Calculated properties

Compound; Symmetry; System; Method; Remark; Result
In2AlN3; P3m1; -; PET-OMAD-S+D3(BJ) (machine-learned potential); -; volume 13.5 Å³ per atom
Th2Sn3Bi3; R-3m; 1 + 1 superlattice; DFT (LDA); doubtful: it includes the strain energy of another functional's geometry; energy of formation -0.43 eV per atom
InAlPBi; P3m1; -; DFT-PBEsol; -; density of states within about 0.4 eV of the Fermi level 0.267 states/eV per atom
MoTe2 (molybdenum ditelluride); -; free-standing 2D crystal, two layers, turned 180°, Te over Mo; DFT (LDA); -; binding energy of the two layers 0.254 J/m²
Bi2Te3; -; sheet, two layers, parallel, Te over a deeper Te; PBE+D3(BJ); -; binding energy of the two layers 0.445 J/m²
4H-Ag; P63/mmc; -; DFT-PBE; doubtful; density of states within about 0.4 eV of the Fermi level 0.276 states/eV per atom
AgPb; P4/nmm; 2 + 2 superlattice; PET-OMat-S (machine-learned potential); -; bulk modulus 50 GPa
WS2; -; sheet, two layers, turned 180°, S over a hollow; DFT (LDA); -; theoretical smallest direct gap 1.977 eV
InAlP2; Pmc21; -; CHGNet 0.3.0 (machine-learned potential); -; volume 23.1 Å³ per atom
CrPCl; -; free-standing 2D crystal, two layers, turned 180°, P over P; r2SCAN+rVV10; -; net moment 0.67 μB per atom
WSeTe; -; sheet; DFT-HSE06; -; theoretical band gap 1.93 eV
SiSSe; -; sheet, two layers, turned 180°, Se over Se; HSE06@PBE; doubtful; electron affinity 5.23 eV
Al2AsP; P3m1; 3 + 3 superlattice; SevenNet-0 (machine-learned potential); -; "shear modulus (Hill average) 35.42 GPa; Young's modulus (Hill average) 92.39 GPa; Poisson's ratio (Hill average) 0.304; Vickers hardness (empirical estimate) 5.349 GPa; longitudinal speed of sound in a polycrystal 6.475 km/s; transverse speed of sound in a polycrystal 3.435 km/s"
orthorhombic palladium monosilicide; -; -; DFT-PBE; -; density of states within about 0.4 eV of the Fermi level 0.264 states/eV per atom
Bi2SeTe2; -; free-standing 2D crystal, two layers, parallel, Te over Se; DFT (LDA); -; binding energy of the two layers 0.286 J/m²
V3Mn3Pb2; P-6m2; -; PET-OMat-S (machine-learned potential); -; energy of formation 0.26 eV per atom
rock-salt NaCl; Fm-3m; -; r2SCAN+D3(BJ); -; hole mass (harmonic mean over directions) 1.295 m_e
Hf2Zr2NbVN6; P3m1; 2 + 2 superlattice; PET-OMat-S (machine-learned potential); -; volume 11.3 Å³ per atom
Li2TaNbO6; R3; 1 + 1 superlattice; DFT-PBEsol; doubtful; mean electron mass 1.34 electron masses
Pt2STe; -; free-standing 2D crystal, two layers, parallel, S over Pt; RPBE; doubtful; work function 4.40 eV
InGaS2; -; sheet, two layers, parallel, S over In; r2SCAN+D3(BJ); doubtful; electron affinity 4.83 eV
Co2NiPtSi4; Pmm2; 1 + 1 superlattice; DFT (LDA); doubtful: it includes the strain energy of another functional's geometry; energy of formation -0.55 eV per atom
CsKNa2Au4; Pmmm; 2 + 2 superlattice; DFT-PBE; -; "density 7.235 g/cm³; mean distance to the nearest neighbour 3.172 Å; lattice constant a 3.863 Å; lattice constant b 7.793 Å; lattice constant c 15.34 Å; mean distance from Cs to its 14 nearest neighbours 3.783 Å"
PtS2 (platinum disulfide); -; free-standing 2D crystal, two layers, turned 180°, S over S; MS2; -; ionization potential 6.26 eV